First-principles data

## Mg2Zn3S2Te3 (R3m)
DFT-r2SCAN results
E_f: -0.88 eV per atom

## rhombohedral HgHfCl6 (R-3)
PET-OMat-S (machine-learned potential) results
E_f: -1.52 eV per atom

## tetragonal K2SrSiO4 (I-42m)
DFT-PBEsol results
remark: doubtful: the cell is unstable against strain in DFT
second-order elastic constant C11: 109.7 GPa
second-order elastic constant C12: 3.04 GPa
second-order elastic constant C13: 22.89 GPa
second-order elastic constant C33: 156.8 GPa
second-order elastic constant C44: 6.47 GPa

## Cs2Ag2ZnHgSe4 (C222)
r2SCAN+D3(BJ)-ATM results
electron effective mass: 0.19 mₑ

## cubic Fe3Se4 (Fd-3m), under 5 GPa pressure
DFT-PBEsol results
remark: doubtful
lattice constant a: 9.688 Å
volumetric mass density: 7.062 g/cm^3
average nearest-neighbor distance ⟨d_NN⟩: 2.241 Å
⟨d⟩ from the Se site to its 4 NNs: 2.325 Å
experimental value: Fe3Se4 (monoclinic, pseudo NiAs type, C2/m) at ambient pressure: density = 6.52 g/cm³ (powder, 293 K, X-ray density from cell, neutron diffraction)

## face-centered tetragonal In, uniaxial strain ∥ [001]: -2%
DFT-PBEsol results
remark: doubtful: the k-mesh, or the interpolation on it, may be too coarse
strain energy per atom: 1.855 meV atom⁻¹
axial stress under uniaxial loading (tensile positive): -0.481 GPa

## tetragonal AuAlSnS4 (I-4), with the lattice vectors of AgAlSnS4
DFT-PBEsol results
frequency of the lowest Γ-point optical mode (negative values denote imaginary frequencies): 22.68 1/cm

## Ca3La3Rh3PdPt2 (C2)
DFT-HSE06 results
V/N: 23.4 Å3/atom

## trigonal Co2Cd2Ge (P-3m1)
DFT-PBEsol results
incompressibility: 123 GPa

## tetragonal La4SnP (P4/mmm)
DFT-PBEsol results
V/N: 31.5 Å3/atom

## monoclinic Bi2Sn2O7 (C2/m)
MACE-MPA-0 (machine-learned potential) results
remark: without LO-TO splitting
top zone-centre optical mode: 748 1/cm

## chalcopyrite GaAlN2, +1.6% (100) biaxial strain
DFT-HSE06 results
computed band gap: 4.06 eV

## triclinic CdAl2SeTe3 (P1)
DFT-PBEsol results
computed band gap: 1.67 eV

## tetragonal TaPt2Al (P4/mmm)
DFT-r2SCAN results
frequency of the lowest Γ-point optical mode (negative values denote imaginary frequencies): 84.09 1/cm

## cubic CrNb (Pm-3m)
DFT-PBEsol results
V/N: 14.3 Å3/atom

## orthorhombic In3Al2P3As2 (Imm2), -1% (001) biaxial strain
PET-MAD-S 1.6 (machine-learned potential) results
remark: without LO-TO splitting
top zone-centre optical mode: 428 1/cm

## La2AlInO6 (R-3)
DFT-r2SCAN results
electron effective mass: 1.03 mₑ

## orthorhombic SrAuZn2Si (Fmm2)
DFT (LDA) results
V/N: 18.8 Å3/atom

## orthorhombic Sn2SeTe (Pmmn)
PET-OMat-S (machine-learned potential) results
V/N: 30.3 Å3/atom

## tetragonal Ba2Fe2OS2F2 (I4/mmm)
DFT (LDA) results
remark: doubtful: it includes the strain energy of another functional's geometry
E_f: -2.16 eV per atom

## tetragonal Ag2HgGeTe4 (I-4), -1.5% (001) biaxial strain
MACE-MPA-0 (machine-learned potential) results
V/N: 33.4 Å3/atom

## rhombohedral KRhTe2 (R-3m)
BEEF-vdW results
electron effective mass: 0.23 mₑ

## monoclinic Hf2ZrSe5S (Cm)
PET-MAD-S 1.6 (machine-learned potential) results
V/N: 25.0 Å3/atom

## trigonal YAl2S3 (P-3m1)
DFT-r2SCAN results
remark: without LO-TO splitting
top zone-centre optical mode: 351 1/cm

## tetragonal NaCa2PO (P4/mmm)
r2SCAN+D3(BJ) results
electron effective mass: 0.28 mₑ

## hexagonal KBeAs (P-6m2)
GW (G0W0@r2SCAN) results
computed lowest direct bandgap: 2.126 eV

## rhombohedral CdIn2SiO6 (R3), with the lattice vectors of ZnIn2SiO6
DFT-HSE06 results
computed band gap: 3.53 eV

## Ga2SeTe2 (Cc), -1% biaxial strain in the (010) plane
DFT-r2SCAN results
remark: without LO-TO splitting
top zone-centre optical mode: 272 1/cm

## orthorhombic Nb2CoNi3Si4 (C222)
rMS-RPBEl results
total magnetic moment per atom: 0.12 Bohr magnetons per atom

## Mg3ZnSi2O8 (Cm)
SevenNet-0+D3(BJ) (machine-learned potential) results
V/N: 8.7 Å3/atom

## orthorhombic GaAlNAs (Pmn2_1)
DFT-r2SCAN results
density of electronic states g(E) within roughly 0.2 eV on either side of the Fermi level: 0.063 states/eV per atom
Voigt–Reuss–Hill shear modulus: 55.17 GPa
Young's modulus (Voigt–Reuss–Hill average): 140.9 GPa
Poisson's ratio (Voigt–Reuss–Hill average): 0.277
empirically estimated Vickers hardness: 8.330 GPa
longitudinal acoustic velocity (polycrystalline average): 6.125 km/s

## monoclinic WPtS2Se2 (C2/m)
vdW-DF-cx results
computed band gap: 0.00 eV